Calculated properties

formula; case; theory; remark; result
bare α-Al2O3(0001); "surface Al atom (bonded to 3 O, and to N of the adsorbate; 0.3 Å above the adsorbate-free surface's top heavy atom) beside reacted SiH3(NEt2) (split into C4H12NSi (on Al and O) and H (on Al)), coverage 0.73 per nm²"; r2SCAN ΔSCF on r2SCAN+rVV10 geometries; "its lab check passed, but had no case like this; its calibration, in a metal, may not carry over; other products may be lower"; Al 2p3/2 XPS binding energy referred to the vacuum level of the surface before adsorption and calibrated to a single measured peak 78.14 eV
bare RuAl(110) surface; "Al atom (in AlCl2; bonded to 2 Cl, and to 2 Ru of the surface) of reacted AlCl3 (split into AlCl2 (on Ru) and Cl (on Al and Ru)), at a coverage of 1.00/nm²"; PBEsol ΔSCF on r2SCAN+rVV10 geometries; "its lab check passed, but had no case like this; its calibration, in a metal, may not carry over; other products may be lower"; Al 2p3/2 BE (vs. EF, one-point calibration to experiment) 73.29 eV
bare AlN(10-10); "surface Al atom (bonded to 4 N, and to Al of the adsorbate; 1.1 Å below the adsorbate-free surface's top heavy atom) beside intact adsorbed AlCl3, coverage 1.08 per nm²"; PBEsol ΔSCF on r2SCAN+rVV10 geometries; "its lab check passed, but had no case like this; its calibration, in a metal, may not carry over; at best metastable, as a reacted form is lower"; Al 2p3/2 XPS binding energy referred to the vacuum level of the surface before adsorption and calibrated to a single measured peak 77.53 eV
bare NiAl(110) surface; "surface Al atom (bonded to 6 Ni and 4 Al, and to N of the adsorbate; level with the adsorbate-free surface's top heavy atom; one of 2 alike) beside adsorbed atomic N, at a coverage of 1.08/nm²"; r2SCAN ΔSCF on r2SCAN+rVV10 geometries; "its lab check passed, but had no case like this; its calibration, in a metal, may not carry over; a bond of the surface opens"; Al 2p3/2 BE (vs. EF, one-point calibration to experiment) 72.91 eV
surface of dried amorphous SiO₂, with exposed Si atoms under strain and 1.4 free OH per square nanometre; Al atom (bonded to 3 Cl, and to O of the surface) of intact adsorbed AlCl3, at a coverage of 0.69/nm²; HSE06 ΔSCF on r2SCAN+rVV10 geometries; "its lab check passed, but had no case like this; one small patch, and a learned potential made the glass; the surface is metastable, as it has a lower form; its calibration, in a metal, may not carry over; at best metastable, as a reacted form is lower"; Al 2p3/2 XPS binding energy referred to the vacuum level of the surface before adsorption and calibrated to a single measured peak 80.81 eV
bare Al(111); "surface Al atom (bonded to 9 Al, and to Cl and Mo of the adsorbate; 0.1 Å above the adsorbate-free surface's top heavy atom) beside the adsorbed product of the step MoOCl4 → MoOCl3* + Cl*, coverage 0.91 per nm²"; PBEsol ΔSCF on r2SCAN+rVV10 geometries; "its lab check passed, but had no case like this; the product may have lower forms"; "Al 2p3/2 BE (vs. EF, one-point calibration to experiment) 72.86 eV; Al 2p3/2 core-level shift with respect to the substrate line 0.21 eV"